PET-OMat-S (machine-learned potential) gives a N<sub>i</sub><sup>0</sup> center in monoclinic Nb<sub>2</sub>MoCrN<sub>4</sub> [C2/m] (32-atom simulation cell, with respect to the elemental phases) a formation energy of 2.5 eV. PET-OMat-S (machine-learned potential) predicts that a Va<sub>Al</sub><sup>0</sup> center (next to 8 Al, 1 Nb and 3 Ti) in monoclinic TiNbWAl<sub>9</sub> [Cm] (36-atom simulation cell, with respect to the elemental phases) has a formation energy of 2.1 eV. DFT (PBEsol) predicts that a Va<sub>Nb</sub><sup>0</sup> center in rhombohedral Nb<sub>2</sub>AuC [R-3m] (28-atom simulation cell, with respect to the elemental phases) has a formation energy of 4.0 eV. DFT (PBEsol) predicts that a Va<sub>In</sub><sup>0</sup> center in tetragonal MgIn<sub>2</sub> [I4/mmm] (Mg-rich limit, 27-atom supercell) has a formation energy of 0.4 eV. DFT (PBEsol) predicts that a Li<sub>i</sub><sup>0</sup> center in orthorhombic LiH<sub>2</sub>SeI [Pmma] (40-atom simulation cell, with respect to the elemental phases) has a formation energy of -0.3 eV. SevenNet-l3i5 (machine-learned potential) gives a Va<sub>P</sub><sup>0</sup> center in rhombohedral Ga<sub>4</sub>PAsSb<sub>2</sub> [R3m] (32-atom simulation cell, with respect to the elemental phases) (remark: doubtful: a label or description may not fit the structure that was computed) a formation energy of 1.7 eV. AM05 gives a Va<sub>Li</sub><sup>0</sup> center in tetragonal lithium peroxide [P4<sub>2</sub>/mnm] (Li-rich limit, 32-atom supercell) (remark: doubtful: it includes the strain energy of another functional's geometry) a formation energy of 3.7 eV. r2SCAN meta-GGA predicts that a Va<sub>Ga</sub><sup>0</sup> center (site 1 of 3) in tetragonal Ba<sub>2</sub>MgZn<sub>3</sub>Ga<sub>4</sub> [P-4m2] (30-atom simulation cell, with respect to the elemental phases) has a formation energy of 0.9 eV. optB86b-vdW gives a N<sub>i</sub><sup>0</sup> center in tetragonal WRu<sub>2</sub>Ni [P4/mmm] (32-atom simulation cell, with respect to the elemental phases) (remark: doubtful: it includes the strain energy of another functional's geometry) a formation energy of 0.7 eV. r2SCAN meta-GGA predicts that a Va<sub>Ta</sub><sup>0</sup> center (site 2 of 7) in trigonal ordered Ta<sub>1.75</sub>Nb<sub>0.25</sub>N [P3m1] (48-atom simulation cell, with respect to the elemental phases) has a formation energy of 2.6 eV. r2SCAN meta-GGA predicts that a Ca<sub>Pt</sub><sup>0</sup> center (4-fold site) in tetragonal Ca<sub>2</sub>RhPt<sub>3</sub>Si<sub>4</sub> [P-4m2] (40-atom simulation cell, with respect to the elemental phases) has a formation energy of 3.6 eV. DFT (PBEsol) predicts that a Va<sub>O</sub><sup>0</sup> center (site 1 of 3) in orthorhombic NaSrTa<sub>2</sub>O<sub>6</sub> [Cmmm] (30-atom simulation cell, with respect to the elemental phases) has a formation energy of 6.6 eV. DFT (PBEsol) gives a Va<sub>Hf</sub><sup>0</sup> center (site 1 of 2) in tetragonal Hf<sub>2</sub>TiNbN<sub>4</sub> [I-4m2] (32-atom simulation cell, with respect to the elemental phases) a formation energy of 2.8 eV. rev-vdW-DF2 gives a H<sub>i</sub><sup>0</sup> center in orthorhombic Zr<sub>3</sub>B<sub>4</sub> [Immm] (B-rich limit, 35-atom supercell) (remark: doubtful: it includes the strain energy of another functional's geometry) a formation energy of -0.7 eV. DFT (PBEsol) gives a Va<sub>K</sub><sup>0</sup> center in triclinic K<sub>2</sub>B<sub>2</sub>S<sub>7</sub> [P-1] (44-atom simulation cell, with respect to the elemental phases) (remark: doubtful: it relaxed to a cell whose proportions differ from the given one's by over 8%) a formation energy of 3.5 eV. HSE06 hybrid DFT predicts that an Y<sub>Pd</sub><sup>0</sup> center (next to 3 Tl and 6 Y) in trigonal YPdTl [P31m] (27-atom simulation cell, with respect to the elemental phases) (remark: doubtful: it includes the strain energy of another functional's geometry) has a formation energy of 3.5 eV. PET-OMat-S (machine-learned potential) gives a Va<sub>Sr</sub><sup>0</sup> center in monoclinic Sr<sub>2</sub>Au<sub>6</sub>AgZn [C2/m] (30-atom simulation cell, with respect to the elemental phases) a formation energy of 3.0 eV. rVV10 predicts that a neutral H interstitial in Pt4S4Se3Te [P3m1] (36-atom cell, from the pure elements) has a formation energy of 0.4 eV. DFT-LDA predicts that a Ta<sub>i</sub><sup>0</sup> center in cubic Cs<sub>2</sub>TaBr<sub>6</sub> [Fm-3m] (36-atom simulation cell, with respect to the elemental phases) (remark: doubtful: it includes the strain energy of another functional's geometry) has a formation energy of 2.7 eV. vdW-DF predicts that a neutral S vacancy in Sn2SSe3 [Pmn21] (24-atom cell, from the pure elements) (remark: doubtful: it includes the strain energy of another functional's geometry) has a formation energy of 1.1 eV. SCAN+rVV10 gives a Va<sub>Tl</sub><sup>0</sup> center (12-fold site) in tetragonal Tl<sub>5</sub>Te<sub>2</sub>Br [I4/mcm] (32-atom simulation cell, with respect to the elemental phases) (remark: doubtful: it includes the strain energy of another functional's geometry) a formation energy of 1.2 eV. DFT-LDA gives a Zr<sub>Hf</sub><sup>0</sup> center in trigonal Hf<sub>2</sub>ZrS<sub>4</sub>Se<sub>2</sub> [P-3m1] (36-atom simulation cell, with respect to the elemental phases) (remark: doubtful: it includes the strain energy of another functional's geometry) a formation energy of 0.0 eV. PET-OMAD-S (machine-learned potential) predicts that a neutral W vacancy defect (site 1 of 2) in W$_{2}$NbTiN$_{4}$ [Amm2, orthorhombic] (24-atom supercell, referenced to the pure elements) has a formation energy of 0.9 eV. r2SCAN meta-GGA gives a neutral I vacancy in Ca2NI [P63/mmc] (32-atom cell, from the pure elements) a formation energy of 3.5 eV.